DFT results

## RaH2 (#225)
HSE06 results
remark: or more
HSE06 minimum direct VB1–VB2 splitting near the VBM: 3.00 eV